| crystal | symmetry | system | method | remark | result |
|---|---|---|---|---|---|
| tantalum(III) nitride | Fm-3m | randomly distributed Si_Ta substitutional defects, 5.8 defects per 100 lattice sites, i.e. 12% of the Ta sublattice | GGA-PBEsol | the perfect host distorts too; many defects may have changed form on relaxing | d_min(Si–Si) 2.60 Å; minimum Si–Ta nearest-neighbor distance 2.75 Å; minimum Si–N nearest-neighbor distance 1.68 Å; d_min(Ta–Ta) 2.73 Å; minimum Ta–N nearest-neighbor distance 2.06 Å; d_min(N–N) 2.48 Å |
| trivanadium silicide | Pm-3n | randomly distributed V vacancies, 6.2 defects per 100 lattice sites, i.e. 8% of the V sublattice | GGA-PBEsol | - | d_min(Si–Si) 3.82 Å; minimum Si–V nearest-neighbor distance 2.46 Å; d_min(V–V) 2.23 Å |
| amorphous Ni3Si | - | melt-quenched | GGA-PBEsol | one sample is partly crystalline; a learned potential made the glass | minimum Si–Si nearest-neighbour separation 2.45 Å; shortest Si–Ni nearest-neighbor distance 2.14 Å; minimum Ni–Ni nearest-neighbour separation 2.27 Å |
| TaC | Fm-3m | randomly placed Si atoms on Ta sites, 5.8 per 100 lattice sites, or 12% of the Ta sites | GGA-PBEsol | - | d_min(Si–Si) 2.92 Å; minimum Si–Ta nearest-neighbor distance 2.98 Å; minimum Si–C nearest-neighbor distance 1.95 Å; d_min(Ta–Ta) 3.05 Å; minimum Ta–C nearest-neighbor distance 2.14 Å; d_min(C–C) 2.80 Å |
| iridium monosilicide | Pnma | randomly distributed Ir_Si substitutional defects, 12.0 defects per 100 lattice sites, i.e. 24% of the Si sublattice | GGA-PBEsol | many defects may have changed form on relaxing; a cell changed shape, which a film might not allow | d_min(Si–Si) 2.53 Å; minimum Si–Ir nearest-neighbor distance 2.30 Å; d_min(Ir–Ir) 2.47 Å |
| a-Ru80Si20 | - | melt-quench model | GGA-PBEsol | a learned potential made the glass | minimum Si–Si nearest-neighbour separation 2.48 Å; shortest Si–Ru nearest-neighbor distance 2.25 Å; minimum Ru–Ru nearest-neighbour separation 2.33 Å |
| dinickel silicide | Pnma | randomly distributed Si vacancies, 3.1 defects per 100 lattice sites, i.e. 9% of the Si sublattice | GGA-PBEsol | - | d_min(Si–Si) 2.94 Å; minimum Si–Ni nearest-neighbor distance 2.23 Å; d_min(Ni–Ni) 2.41 Å |
| copper | Fm-3m | randomly distributed Si_Cu substitutional defects, 2.9 for every 100 atomic sites of the perfect crystal | GGA-PBEsol | - | d_min(Si–Si) 2.67 Å; minimum Si–Cu nearest-neighbor distance 2.44 Å; d_min(Cu–Cu) 2.48 Å |
| TiN | Fm-3m | randomly placed Si atoms on Ti sites, 2.9 per 100 lattice sites, or 6% of the Ti sites | GGA-PBEsol | - | d_min(Si–Si) 2.89 Å; minimum Si–Ti nearest-neighbor distance 2.88 Å; minimum Si–N nearest-neighbor distance 1.83 Å; d_min(Ti–Ti) 2.88 Å; minimum Ti–N nearest-neighbor distance 2.05 Å; d_min(N–N) 2.61 Å |
| ditantalum silicide | I4/mcm | randomly distributed Ta vacancies, 6.2 defects per 100 lattice sites, i.e. 9% of the Ta sublattice | GGA-PBEsol | - | d_min(Si–Si) 2.39 Å; minimum Si–Ta nearest-neighbor distance 2.52 Å; d_min(Ta–Ta) 2.67 Å |
| Ru2Si | Pnma | randomly distributed Ru_Si substitutional defects, 6.2 defects per 100 lattice sites, i.e. 19% of the Si sublattice | GGA-PBEsol | - | d_min(Si–Si) 3.09 Å; minimum Si–Ru nearest-neighbor distance 2.37 Å; d_min(Ru–Ru) 2.45 Å |